When a free-standing (101) slab of tetragonal (P42/nmc) Hf0.5Zr0.5O2 with 6 cation layers (3.6 × 3.6 × 5.2 Å indexing cell, Hf,Zr alternating planes, bare, 1 Zn_Hf with 1 V_O per 45 Å² cell, surface-cation-layer dopants) is calculated with PBEsol on r²SCAN+rVV10 geometries (remark: the same calculation in r2SCAN+rVV10 missed its lab check; the doped film is only metastable; the doped film is only metastable with the dopants in the middle; includes a rearrangement of a face with the dopants in the middle), the zinc segregation energy relative to the mid-slab position, negative values favorable is -0.965 eV per Zn.